First-principles data

When the Al2CoFe(110) surface (#225) (4.0 Å film) is calculated with HSE06 (remark: doubtful), the work function is 4.57 eV. When the Zr2Mg(10-11) surface (#12) (5.5 Å film) is calculated with r²SCAN, the work function is 3.52 eV. We ran PBEsol on the Ru5V4Sc(101) surface (#123) (11.8 Å film) and found that its work function is 4.10 eV. When the RhTi2C(11-20) surface (#166) (8.9 Å film) is calculated with r²SCAN, the work function is 3.55 eV. We ran r²SCAN on the V5Se4(101) surface (#87) (6.2 Å film) and found that its work function is 4.01 eV. We ran BEEF-vdW on the Ga2Zn2Pt2Mg(11-20) surface (#166) (6.5 Å film) and found that its work function is 4.55 eV. When the La5NS4(11-20) surface (#166) (6.0 Å film) is calculated with r2SCAN+SOC, the work function is 2.16 eV. When the Fe3As(10-10) surface (#194) (4.3 Å film) is calculated with r²SCAN, the work function is 4.36 eV. We ran r²SCAN on the SnCu3(0001) surface (#194) (8.5 Å film) (remark: doubtful) and found that its work function is 4.57 eV. When the Ga2CuAsTe2(100) surface (#119) (6.2 Å film) is calculated with PBEsol (remark: doubtful), the work function is 4.60 eV. When the rhombohedral barium bismuthate(10-10) surface (#148) (5.3 Å film) is calculated with r2SCAN+SOC, the work function is 4.87 eV. When the (010) surface of NbCoB2 (Pnma) (6.3 Å film) is calculated with LDA, the work function is 4.62 eV. We ran sX-LDA on the ScLuO2(11-20) surface (#166) (8.6 Å film) (remark: doubtful) and found that its work function is 2.70 eV. When the TaHfCN(11-20) surface (#156) (7.7 Å film) is calculated with r²SCAN, the work function is 3.93 eV. When the (110) surface of TiTa2Nb2 (C2/m) (4.3 Å film) is calculated with r2SCAN+SOC, the work function is 4.08 eV. We ran HSE06 on a slab cut parallel to the (100) plane of dinickel silicide (Ni2Si) (about 8 Å thick, with Pd for the outermost Ni) and found that its work function is 4.84 eV. When a sheet of ZrTi3Te8 (R-3m) (1 layer) is calculated with r2SCAN+D3(BJ), the work function is 4.99 eV. When the Ni2Pd(0001) surface (#164) (12.4 Å film) is calculated with PBEsol, the work function is 5.24 eV. When the PdIr2Fe(11-20) surface (#166) (5.4 Å film) is calculated with HSE06 (remark: doubtful), the work function is 4.84 eV. We ran r²SCAN on the (100) surface of In3NSb2 (I-4m2) (8.4 Å film) and found that its work function is 4.40 eV. We ran LDA on the GaPtGe(110) surface (#216) (10.5 Å film) and found that its work function is 5.03 eV. We ran PBEsol on the SnNiAuIn(010) surface (#12) (8.3 Å film) and found that its work function is 4.40 eV. We ran AM05 on the Ni2Pt4Fe3(100) surface (#12) (11.8 Å film) and found that its work function is 4.22 eV. We ran PBEsol on the (11-20) surface of Pt2AgCu4 (R3m) (5.4 Å film) and found that its work function is 4.67 eV. We ran BEEF-vdW on the ordered CuS0.5Te0.5(110) surface (#122) (5.8 Å film) and found that its work function is 5.64 eV. We ran r²SCAN on the Ti6N2O(10-10) surface (#162) (8.9 Å film) and found that its work function is 3.09 eV. We ran PBEsol on the Ni3Pd3Ge2Si(10-10) surface (#189) (10.7 Å film) and found that its work function is 4.72 eV. When a slab cut parallel to the (001) plane of SnLa (about 13 Å thick) is calculated with vdW-DF3-opt1, the work function is 3.35 eV. We ran PBEsol on the GaNiLa2Si2(010) surface (#44) (8.4 Å film) and found that its work function is 3.29 eV. When the MoW2Ta(110) surface (#99) (4.5 Å film) is calculated with SG4, the work function is 4.50 eV. When the In2CuAg2Au3(010) surface (#8) (6.0 Å film) is calculated with PBEsol, the work function is 4.48 eV. When a slab cut parallel to the (001) plane of In2PdSr2 (about 11 Å thick (on the ordered crystal's own axes), with Al for the outermost In) is calculated with PBEsol, the work function is 2.94 eV.